the reaction Al(CH3)I* → Al(CH3)* + I* on Al-terminated D023-ZrAl3(110)
functional: optB88-vdW//rev-vdW-DF2
remark: the same calculation in rev-vdW-DF2 missed its lab check; no saddle was found on the path; the top lies below the separated reactants or products
maximum energy along the proposed reaction path, relative to the adsorbed reactant: -0.05 eV

reaction Ru(C6H6)(chd)* → Ru(C6H6)* + chd* on Al-terminated RuAl(100) precovered with 1.9 CH3CH(CH2)CH3 per nm², 1.61 nm² cell, chd: 1,3-cyclohexadiene
functional: rev-vdW-DF2
remark: this method missed its lab check on clean surfaces' barriers; no saddle, and the path may rise further
maximum energy along the proposed reaction path, relative to the adsorbed reactant: 3.03 eV
E_max of the proposed path vs. gas-phase reactant: 2.25 eV

surface reaction MoO2I2_ads → MoO2I_ads + I_ads on Mo(110) with 5.3 × 10¹⁴ cm⁻² of preadsorbed I, lateral cell area: 1.12 nm²
functional: optB88-vdW//rev-vdW-DF2
remark: the same calculation in rev-vdW-DF2 missed its lab check on clean surfaces' barriers; the layer rearranges into a higher form than its reference, and a lower one may exist; no saddle, and the path may rise further
maximum energy along the proposed reaction path, relative to the adsorbed reactant: 0.62 eV
E_max of the proposed path vs. gas-phase reactant: -2.54 eV

reaction cyclo[CH(SiH3)CHCHCHCH]* → cyclo[CH(SiH2)CHCHCHCH]* + H* on Si-terminated Mo5Si3(110)
functional: rev-vdW-DF2
remark: this method missed its lab check; it probably has a faster way to split; no saddle was found on the path
maximum energy along the proposed reaction path, relative to the adsorbed reactant: 0.15 eV
E_max of the proposed path vs. gas-phase reactant: -1.62 eV

the reaction Al(CH3)2Cl* → Al(CH3)2* + Cl* on Al/Ni-terminated NiAl(110) precovered with 3.2 PF3 per nm², 0.94 nm² cell
functional: rev-vdW-DF2
remark: this method missed its lab check on clean surfaces' barriers; it may split as it lands; no saddle was found on the path
maximum energy along the proposed reaction path, relative to the adsorbed reactant: 0.12 eV

the reaction Ti(CH3)2* → Ti(CH3)* + CH3* on Si/Ti-terminated C54-TiSi2(131) (axes a < b < c)
functional: r2SCAN+rVV10//rev-vdW-DF2
remark: the same calculation in rev-vdW-DF2 missed its lab check; the surface itself rearranges; no saddle was found on the path
maximum energy along the proposed reaction path, relative to the adsorbed reactant: 1.07 eV

dissociation step *Zn(C2H5)2 → *Zn(C2H5) + *C2H5 on the (111) facet of Ni
functional: r2SCAN+rVV10//rev-vdW-DF2
remark: the same calculation in rev-vdW-DF2 missed its lab check; it probably has a faster way to split; no saddle, as the path falls straight to the products
maximum energy along the proposed reaction path, relative to the adsorbed reactant: 0.06 eV
E_max of the proposed path vs. gas-phase reactant: -1.42 eV

reaction AlH3(N(CH3)3)* → AlH3* + N(CH3)3* on Al/Sc-terminated Al3Sc(111) precovered with 5.2 I per nm², lateral cell area: 1.16 nm²
functional: optB88-vdW//rev-vdW-DF2
remark: the same calculation in rev-vdW-DF2 missed its lab check on clean surfaces' barriers; the layer rearranges into a higher form than its reference, and a lower one may exist; no saddle was found on the path
maximum energy along the proposed reaction path, relative to the adsorbed reactant: 1.16 eV

reaction NiCp(NO)* → Ni(cyclo[CCHCHCHCH])(NO)* + H* on Ni-terminated δ-Ni2Si(100) (axes b < a < c) precovered with 3.8 Cl per nm², lateral cell area: 1.05 nm²
functional: rev-vdW-DF2
remark: this method missed its lab check on clean surfaces' barriers; the layer rearranges into a higher form than its reference, and a lower one may exist; an adsorbate's ring lies on the surface, and has nearly left its metal; no saddle was found on the path
maximum energy along the proposed reaction path, relative to the adsorbed reactant: 1.51 eV

reaction Rh(Me-amd)(CO)2* → Rh(CO)2* + Me-amd* on Rh(111) precovered with 11.4 Al per nm², 1.57 nm² cell, Me-amd: N,N'-dimethylacetamidinate
functional: optB88-vdW//rev-vdW-DF2
remark: the same calculation in rev-vdW-DF2 missed its lab check on clean surfaces' barriers; the surface itself rearranges; the layer rearranges into a higher form than its reference, and a lower one may exist; an adsorbed state may be short-lived; it may split as it lands; the layer has a lower arrangement that the search missed; the search may have missed a lower arrangement of the layer; no saddle, as the path falls straight to the products; the top lies below the separated reactants or products
maximum energy along the proposed reaction path, relative to the adsorbed reactant: -0.12 eV

reaction Ni(CH3CH(CH2)NC(CH3)NCH(CH3)CH3)(iPr-amd)* → Ni(iPr-amd)* + CH3CH(CH2)NC(CH3)NCH(CH3)CH3* on Ni/Si-terminated NiSi(010) (axes b < a < c), iPr-amd: N,N'-diisopropylacetamidinate
functional: optB88-vdW//rev-vdW-DF2
remark: the same calculation in rev-vdW-DF2 missed its lab check; the surface itself rearranges; no saddle, as the path falls straight to the products
maximum energy along the proposed reaction path, relative to the adsorbed reactant: 0.07 eV

SiBrCH3* dissociation to SiCH3* + Br* at the (110) surface of tungsten
functional: optB88-vdW//rev-vdW-DF2
remark: the same calculation in rev-vdW-DF2 missed its lab check; no saddle, as the path falls straight to the products
maximum energy along the proposed reaction path, relative to the adsorbed reactant: 0.09 eV

reaction Ir(CH2CHCHCH2)(Cp)* → Ir(CH2CHCHCH2)* + (Cp)* on Ir(100)
functional: optB88-vdW//rev-vdW-DF2
remark: the same calculation in rev-vdW-DF2 missed its lab check; no saddle was found on the path
maximum energy along the proposed reaction path, relative to the adsorbed reactant: 0.24 eV
E_max of the proposed path vs. gas-phase reactant: -1.19 eV

Co(CH2CHCH)(ads) → Co(ads) + CH2CHCH(ads) on CoSi2(110) with mixed Co/Si termination
functional: rev-vdW-DF2
remark: this method missed its lab check; the barrier may be far too high, as the top wasn't joined to the reactant; no saddle, as the path falls straight to the products
maximum energy along the proposed reaction path, relative to the adsorbed reactant: 0.44 eV

reaction AlH3(N(CH3)3)* → AlH3* + N(CH3)3* on Al-terminated θ-CuAl2(001) precovered with 2.2 hfac per nm², 1.83 nm² cell, hfac: hexafluoroacetylacetonate
functional: r2SCAN+rVV10//rev-vdW-DF2
remark: the same calculation in rev-vdW-DF2 missed its lab check on clean surfaces' barriers; the surface itself rearranges; the layer rearranges into a lower form than its reference; the layer has a lower arrangement that the search missed; counts from the reactant's rearranged layer; the search may have missed a lower arrangement of the layer; no saddle, and the path may rise further
maximum energy along the proposed reaction path, relative to the adsorbed reactant: 1.11 eV